First-principles data

| Compound | Symmetry | Case | Method | Remark | Electron affinity [eV] | experiment |
|---|---|---|---|---|---|---|
| Janus PtSSe | P3m1 | sheet, 1 layer | DFT-LDA | doubtful | 5.08 | - |
| wurtzite boron phosphide(101̄0) | - | d_slab = 13.8 Å | SCAN | - | 4.47 | - |
| potassium antimonide(0001) | P6₃/mmc | d_slab = 21.4 Å | r2SCAN+rVV10 | - | 1.67 | K3Sb (hexagonal, P63/mmc): electron affinity = 1.6 eV (n-type) |
| Bi2 O1 S2 | - | two-dimensional structure | GGA-PBEsol | - | 3.45 | - |
| tin carbide | - | two-dimensional structure | PBE+SOC | - | 3.36 | - |
| Ge2Sc2SeTe4 | Cm | (010) surface, 5.8 Å film | GGA-PBEsol | - | 3.80 | - |
| InAlP2 | Pmc21 | (110) surface, 10.4 Å film | rVV10 | - | 4.13 | - |
| herzenbergite (tin monosulfide) | - | (010)-oriented surface, d_slab = 4.0 Å | HSE06@PBE | - | 3.66 | SnS (Pnma): electron affinity = 3.65 eV (single crystal, 300 K, XPS and IPES) |
| indium aluminum arsenide In₂AlAs₃ | I4̄m2 | (100)-oriented surface, d_slab = 4.3 Å | PBE0@PBE | - | 3.04 | - |
| rutile germanium dioxide(001) | P4₂/mnm | d_slab = 5.8 Å | MS2 | - | 5.74 | - |
| wurtzite gallium arsenide(112̄0) | - | d_slab = 4.0 Å | PBE+D4 | - | 3.54 | GaAs (F-43m): electron affinity = 4 eV |
| YAlO3 | R-3c | (11-20) surface, 5.3 Å film | GGA-PBE | - | 2.32 | - |
| indium gallium phosphide InGa₂P₃ | P3m1 | (112̄0)-oriented surface, d_slab = 7.9 Å | r²SCAN | - | 4.02 | - |
| hafnium oxide | P3̄m1 | two-dimensional structure, 3L | DFT-LDA | - | 3.42 | HfO2 (phase not stated): electron affinity = 2.7 eV |
| rhombohedral LaOF | R-3m | (11-20) surface, 4.0 Å film | WC | - | 0.61 | - |
| Br2 I2 Pb1 Sr1 | C2/m | two-dimensional structure, 2L | PBE+D3(BJ) | - | 3.78 | - |
| hexagonal yttrium oxide(0001) | P3̄m1 | d_slab = 5.8 Å | HSE06@PBE | - | 1.96 | Y2O3 (Ia-3): electron affinity = 1.84 eV |
| layered hexagonal aluminum nitride(112̄0) | - | d_slab = 9.9 Å | GGA-PBEsol | - | 2.67 | AlN (P63mc): electron affinity = 1.9 eV |
| GaAlPSb | R3m | (11-20) surface, 6.2 Å film | PBE+D3 | - | 4.87 | - |
| 1T-palladium ditelluride(101̄0) | - | d_slab = 3.5 Å | optB88-vdW | - | 4.39 | - |
| rubidium indium bromide RbInBr₄ | P2₁/c | (010)-oriented surface, d_slab = 7.2 Å | HSE06@PBE | - | 3.50 | - |
| sodium gallium selenide NaGaSe₂ | I4/mcm | (101)-oriented surface, d_slab = 7.4 Å | GGA-PBE | - | 3.49 | - |
| H1 Si3 Sn1 | - | two-dimensional structure, outermost H replaced by Cl | r²SCAN | - | 5.03 | - |
| lithium tetrafluoroaluminate(110) | P4̄3m | d_slab = 11.7 Å | HSE06@PBE | - | 2.72 | - |
| rutile titanium dioxide(001) | - | d_slab = 5.8 Å | r²SCAN | - | 3.97 | TiO2 (rutile, P42/mnm): electron affinity = 4 eV (single crystal, vacuum-reduced n-type, derived using Au work function 4.9 eV, Au Schottky barrier height) |
| ordered Si₀.₅Ge₀.₅(010) | Ama2 | H-passivated thin film, t = 22.2 Å | GGA-PBEsol | - | 3.93 | - |
| Bi1 Sb2 Sc1 Te6 | - | two-dimensional structure | GGA-PBE | doubtful | 4.47 | - |
| alpha-KHF2 | I4/mcm | (100) surface, 14.0 Å film | PBE0@PBE | - | 0.68 | - |
| ordered MoSe₁.₅Te₀.₅ | - | two-dimensional structure | GGA-PBE | doubtful | 3.69 | - |
| ordered Hf₀.₅Zr₀.₅O₂(010) | P2₁/m | d_slab = 3.6 Å | GGA-PBE | - | 2.50 | - |
| cassiterite (tin dioxide) | - | (100)-oriented surface, d_slab = 9.7 Å | r²SCAN | - | 6.48 | SnO2 (P42/mnm): electron affinity = 4.8 eV |
| yellow thallium iodide | - | two-dimensional structure, 1 monolayer | rev-vdW-DF2 | - | 2.66 | TlI (Cmcm): electron affinity = 3 eV (p-type) |